Crystal & Symmetry & Case & Method & Remark & Result \\
\hline
Cm6HfO12 & R-3 & at 300 K & r²SCAN & - & κ$_L$ 5.5 W/(m·K); k$_L$ (no isotope scattering) 5.5 W/(m·K); κ$_L$ at 100 nm grain size 3.2 W/(m·K); lattice thermal diffusivity 2.3 mm²/s; isochoric heat capacity per unit volume 2.41 MJ/(m³ K); heat-capacity-weighted relative anharmonic linewidth (% of phonon frequency) 2.2 \\
NaSm2IrO6 & P21/c & - & r²SCAN & - & 1D u$_{rms}$(Na) at 0 K 0.055 Å; 1D u$_{rms}$(Sm) at 0 K 0.033 Å; 1D u$_{rms}$(Ir) at 0 K 0.026 Å; 1D u$_{rms}$(O) at 0 K 0.057 Å \\
BaTeS3 & Pnma & holes & HSE06+SOC & - & maximum power factor divided by relaxation time at 300 K 13 ×10¹⁰ W/(m K² s); maximum power factor divided by relaxation time at 600 K 26 ×10¹⁰ W/(m K² s); maximum power factor divided by relaxation time at 900 K 34 ×10¹⁰ W/(m K² s) \\
Mg$_3$O$_8$V$_2$ & Cmce & - & r²SCAN & - & highest polar longitudinal optical phonon frequency 959 cm^-1 \\
FO$_3$ScSr$_2$ & P4/nmm & free carriers (electrons) & HSE06+SOC & - & thermopower at 600 K for a doping level of 1e+18 cm⁻³ -486 μV/K; thermopower at 600 K for a doping level of 1e+19 cm⁻³ -291 μV/K; thermopower at 600 K for a doping level of 1e+20 cm⁻³ -119 μV/K \\
Cd$_4$S$_2$SeTe & I$\bar{4}$2m & valence-band holes & HSE06+SOC & - & thermopower at 300 K for a doping level of 1e+18 cm⁻³ 436 μV/K; thermopower at 300 K for a doping level of 1e+19 cm⁻³ 255 μV/K; thermopower at 300 K for a doping level of 1e+20 cm⁻³ 131 μV/K; thermopower at 300 K for a doping level of 1e+21 cm⁻³ 50 μV/K \\
CoPSe & Pbca & holes & r²SCAN+SOC & The undoped crystal's own electrons and holes change the coefficient by 10 μV/K or more up to 10¹⁹ per cm³ at 900 K, and the second set's often at heavier doping and lower temperature too. Those values hang on the gap, and on giving electrons and holes the same relaxation time. r2SCAN usually makes a gap too narrow. HSE06 gives these bands a gap of 1.45 eV & maximum power factor divided by relaxation time at 300 K 11 ×10¹⁰ W/(m K² s); maximum power factor divided by relaxation time at 600 K 26 ×10¹⁰ W/(m K² s); maximum power factor divided by relaxation time at 900 K 37 ×10¹⁰ W/(m K² s) \\
Y2RuO6 & P21/c & at 600 K & r²SCAN & - & median mean free path of heat-carrying phonons 13 nm; median group velocity v$_g$ of the heat carriers 2.7 km/s; thermal-conductivity-weighted median phonon lifetime 4.3 ps \\
K$_2$O$_4$Zn$_3$ & C2/c & - & r²SCAN & - & mean atomic volume 14 Å^3/atom \\
InSe$_3$ & P1 & T/K = 600 & r²SCAN+rVV10 & - & frequency at 50% cumulative lattice thermal conductivity 27 cm^-1; frequency at 90% cumulative lattice thermal conductivity 66 cm^-1 \\
B3 BeTe & - & - & r²SCAN & - & slope of the CB edge energy vs. temperature at T = 300 K in a fixed cell -0.15 meV/K; fixed-lattice zero-point renormalisation of the conduction band edge -59 meV; conduction band edge shift at 300 K (fixed lattice) -85 meV \\
O$_5$Sc$_2$Zn$_2$ & R3m & - & r²SCAN & - & elastic stiffness C11 259 GPa; elastic stiffness C12 159 GPa; elastic stiffness C13 92.8 GPa; elastic stiffness C33 255 GPa; elastic stiffness C44 47.4 GPa; elastic stiffness C14 -2.1 GPa \\
As$_4$Mo$_5$ & I4/m & - & r²SCAN & - & 1D u$_{rms}$(Mo) at 0 K 0.032 Å; 1D u$_{rms}$(As) at 0 K 0.036 Å \\
Cu2MgSiS4 & Pmn21 & electrons & HSE06+SOC & - & (S²σ/τ)_max at T = 300 K subject to abs(S) ≥ 100 μV/K 2.3 ×10¹⁰ W/(m K² s) \\
O$_4$SnZr & Cmmm & free carriers (electrons) & HSE06+SOC & - & thermopower at 900 K for a doping level of 1e+18 cm⁻³ -520 μV/K; thermopower at 900 K for a doping level of 1e+19 cm⁻³ -324 μV/K; thermopower at 900 K for a doping level of 1e+20 cm⁻³ -146 μV/K \\
GeRuTe & P2$_1$/c & T/K = 600 & r²SCAN & - & κ$_{lat}$ (a axis) 5.6 W/(m·K); phonon thermal conductivity along b 7.7 W/(m·K); LTC along the c-axis 6.4 W/(m·K) \\
In$_2$PdSr & Cmcm & - & r²SCAN & - & intraband plasma frequency Ω$_p$ 4.4 eV; root-mean-square Fermi velocity 0.66 ×10⁶ m/s; logarithmic moment ω$_{ln}$ of the Eliashberg function 9.3 meV; Allen–Dynes root-mean-square phonon frequency ω$_2$ 11 meV; λ⟨(ħω)²⟩ 45 meV²; λ-weighted median phonon energy 9.7 meV \\
Ge$_3$Se$_4$Sr & Pm & - & r²SCAN+rVV10 and r²SCAN & signs depend on the cell's orientation & piezoelectric strain tensor component d$_{11}$ 1.1 pC/N; piezoelectric strain tensor component d$_{12}$ -0.7 pC/N; piezoelectric strain tensor component d$_{13}$ -8.2 pC/N; piezoelectric strain tensor component d$_{15}$ 3.8 pC/N; piezoelectric strain tensor component d$_{24}$ 0.7 pC/N; piezoelectric strain tensor component d$_{26}$ -3.4 pC/N \\
BaSeO3 & P21/m & - & r²SCAN & - & centre of the most intense infrared absorption band 707 cm^-1; intensity of the strongest IR band 636 km/mol; total infrared absorption intensity 2205 km/mol; highest polar longitudinal optical phonon frequency 814 cm^-1 \\
CsGa$_7$ & R$\bar{3}$m & valence-band holes & HSE06+SOC & - & thermopower at 300 K for a doping level of 1e+18 cm⁻³ -31 μV/K; thermopower at 300 K for a doping level of 1e+19 cm⁻³ -31 μV/K; thermopower at 300 K for a doping level of 1e+20 cm⁻³ -33 μV/K; thermopower at 300 K for a doping level of 1e+21 cm⁻³ 2 μV/K \\
Cu$_2$La$_2$O$_2$SSe & P4mm & - & r²SCAN & - & elastic stiffness C11 176 GPa; elastic stiffness C12 47.5 GPa; elastic stiffness C13 58.9 GPa; elastic stiffness C33 108 GPa; elastic stiffness C44 32.5 GPa; elastic stiffness C66 44.1 GPa \\
Bi2GeS4 & R-3m & electrons & HSE06+SOC & - & (S²σ/τ)_max at T = 900 K subject to abs(S) ≥ 100 μV/K 10 ×10¹⁰ W/(m K² s) \\
Fe$_2$KS$_3$ & Cmcm & - & r²SCAN & - & 1D u$_{rms}$(K) at 298 K 0.199 Å; 1D u$_{rms}$(Fe) at 298 K 0.124 Å; 1D u$_{rms}$(S) at 298 K 0.147 Å \\
SrNb2O6 & P21/c & - & r²SCAN & - & mean phonon frequency ⟨ω⟩ for Sr atoms 136 cm^-1; mean phonon frequency ⟨ω⟩ for Nb atoms 253 cm^-1; mean phonon frequency ⟨ω⟩ for O atoms 431 cm^-1 \\